DFT results

compound & space group & system & method & remark & result & experiment \\
\hline
Sc$_{5}$SbSe$_{5}$ & C2/m & - & DFT (PBEsol) & without LO-TO splitting & top zone-centre optical mode 308 cm⁻¹ & - \\
Y$_{3}$Mn$_{2}$Ge$_{7}$ & P2/m & neutral Ge on the Mn site, 24-atom host supercell, chemical potentials taken from the elemental phases & HSE06 hybrid DFT & doubtful: it includes the strain energy of another functional's geometry & ΔE$_{f}$ 0.0 eV & - \\
Sn$_{2}$In$_{3}$AuS$_{8}$ & R3m & neutral S vacancy (next to 3 In and 1 Sn), 28-atom simulation cell & r2SCAN meta-GGA & - & mean outward displacement of first-shell atoms from the defect site -0.014 Å; maximum host-atom displacement 0.990 Å & - \\
BaIr$_{2}$In$_{9}$ & P6/mmm & Zn substituting for In (10-fold site), 1-in-18 replacement & HSE06 hybrid DFT & - & mean density of states in a window of roughly ±0.4 eV centred on E$_{F}$ 0.178 states/eV per atom & - \\
Cr3N2 & R-3c & - & HSE06 hybrid DFT & doubtful: it includes the strain energy of another functional's geometry & ΔE$_{f}$ 0.3 eV/atom & - \\
monoclinic Ga$_{2}$Se$_{3}$ & - & - & HSE06 hybrid DFT & - & theoretical largest E$_{g}$ near the Fermi energy 2.129 eV; theoretical energy separation between the highest filled and lowest empty states 2.129 eV & band gap = 2.04 eV (β, 77 K, indirect, electroabsorption) \\
VP2O7 & P1 & Cl substituting for O (site 2 of 4), 1 in 28 & optB88-vdW & - & cell spin magnetic moment 4.999 μB; max. atomic spin moment m$_{s}$ 1.720 μB & - \\
HfZrGe2As2 & P4mm & neutral Zr-on-Hf antisite, 24-atom cell, from the pure elements & SevenNet-0 (machine-learned potential) & - & ΔE$_{f}$ -0.2 eV & - \\
In3AlN3As & Pm & Te substituting for As, 1 in 4 & DFT-LDA & doubtful: it includes the strain energy of another functional's geometry & energy of substitution 0.6 eV & - \\
TaNb$_{5}$ & F$\bar{4}$3m & - & optB88-vdW & - & mean density of states in a window of roughly ±0.4 eV centred on E$_{F}$ 1.012 states/eV per atom; mixing enthalpy (reference states: Nb and Ta, both in space group Fd$\bar{3}$m) -10.46 meV/atom & - \\
Pt4SSe4Te3 & Pm & neutral Pt-on-Se antisite (site 1 of 4), 24-atom cell & r²SCAN+rVV10 & - & mean outward displacement of first-shell atoms from the defect site -0.070 Å; maximum host-atom displacement 0.250 Å & - \\
Al$_{8}$C$_{3}$N$_{4}$ & R$\bar{3}$m & Si substituting for C (6-fold site), 1-in-9 replacement & DFT (PBEsol) & - & energy of substitution 2.7 eV & - \\
Ga$_{2}$AlAsTe$_{3}$ & Cm & - & DFT (PBEsol) & - & ΔE$_{f}$ -0.3 eV/atom & - \\
Bi$_{2}$O$_{2}$Te & I4/mmm & H substituting for O, x_H = 10% & HISS & - & mean density of states in a window of roughly ±0.4 eV centred on E$_{F}$ 0.178 states/eV per atom & - \\
YCuBC & P4/nmm & (100) surface plane, 3.5 Å thick & r²SCAN+rVV10 & - & electron work function 3.5 eV & - \\
Y$_{3}$Sc$_{2}$Sb$_{3}$ & P6$_{3}$/mcm & - & HSE06 hybrid DFT & - & mean density of states in a window of roughly ±0.4 eV centred on E$_{F}$ 0.614 states/eV per atom; Hill shear modulus 44.26 GPa; Young's modulus (Voigt–Reuss–Hill average) 110.8 GPa; second-order elastic constant C$_{11}$ 142.0 GPa; second-order elastic constant C$_{12}$ 65.96 GPa; second-order elastic constant C$_{13}$ 27.13 GPa & - \\
Ti$_{5}$AuIn$_{4}$ & P4/mmm & (110) surface plane, 8.3 Å thick & DFT-LDA & - & electron work function 4.0 eV & - \\
WS2O & Cmme & - & DFT (PBEsol) & - & largest normal-mode wavenumber at the simulation cell's Brillouin-zone center 862.2 cm⁻¹ & - \\
1T-HfTe$_{2}$ & - & Ge substituting for Te, 1-in-18 replacement & HSE06+D3(BJ) & doubtful & mean density of states in a window of roughly ±0.4 eV centred on E$_{F}$ 0.208 states/eV per atom & - \\
TiNbMo$_{6}$ & Amm2 & neutral Ti on the Mo site (site 1 of 4), 32-atom simulation cell & HISS & - & mean density of states in a window of roughly ±0.4 eV centred on E$_{F}$ 0.621 states/eV per atom & - \\
InAl$_{5}$P$_{6}$ & C222 & neutral P vacancy (next to 4 Al), 24-atom simulation cell & r2SCAN meta-GGA & - & mean outward displacement of first-shell atoms from the defect site -0.127 Å; maximum host-atom displacement 0.395 Å & - \\
BaPt$_{2}$As$_{2}$ & I4/mmm & P substituting for As, 1-in-10 replacement & r2SCAN meta-GGA & - & mean density of states in a window of roughly ±0.4 eV centred on E$_{F}$ 0.430 states/eV per atom & - \\
TiMo$_{7}$ & P4/mmm & Nb substituting for Mo (site 2 of 4), 1-in-28 replacement & HSE06 hybrid DFT & - & mean density of states in a window of roughly ±0.4 eV centred on E$_{F}$ 0.433 states/eV per atom & - \\
Tl$_{2}$SeBr$_{6}$ & I4/m & neutral Se on the Br site (site 1 of 2), 36-atom host supercell, chemical potentials taken from the elemental phases & vdW-DF2 & doubtful: it includes the strain energy of another functional's geometry & ΔE$_{f}$ 1.8 eV & - \\
NbTeBr$_{3}$ & P2/c & neutral Nb on the Te site, 40-atom simulation cell & HISS & - & cell spin magnetic moment 1 μB; max. atomic spin moment m$_{s}$ 1.101 μB & - \\
NiC$_{4}$N$_{2}$H$_{8}$O$_{4}$ & C2/m & - & PBEsol+DMFT & - & theoretical VBM–CBM gap 1.9 eV & - \\
ordered Cd$_{0.8}$Hg$_{0.2}$Se & R3m & (11$\bar{2}$0) surface plane, 4.3 Å thick & r2SCAN meta-GGA & - & IP 5.9 eV & - \\
Ti$_{4}$RhPd & P4/mmm & neutral Rh vacancy, 54-atom simulation cell & r2SCAN meta-GGA & - & mean outward displacement of first-shell atoms from the defect site -0.073 Å; maximum host-atom displacement 0.073 Å & - \\
Sn$_{2}$Si$_{3}$C$_{2}$Ge$_{3}$ & I$\bar{4}$m2 & Pb substituting for Si (next to 4 C), 1-in-15 replacement & HSE06 hybrid DFT & - & mean density of states in a window of roughly ±0.4 eV centred on E$_{F}$ 0.130 states/eV per atom & - \\
PdPt$_{3}$Ni$_{4}$Ge$_{2}$Ti$_{2}$ & I4mm & - & optPBE-vdW & doubtful: the average over energy may be far from the value at the Fermi level itself, and can even change the other way & mean density of states in a window of roughly ±0.4 eV centred on E$_{F}$ 0.498 states/eV per atom & - \\
LaAt$_{3}$ & Cmcm & 2D slab, 1-layer-thick film & PET-MAD-S 1.6+D3(BJ) (machine-learned potential) & - & cleavage energy E$_{cl}$ 0.3 J/m² & - \\
Zr$_{2}$ZnN & P6$_{3}$/mmc & neutral Zr vacancy, 32-atom simulation cell & rMS-RPBEl & - & mean density of states in a window of roughly ±0.4 eV centred on E$_{F}$ 0.513 states/eV per atom & - \\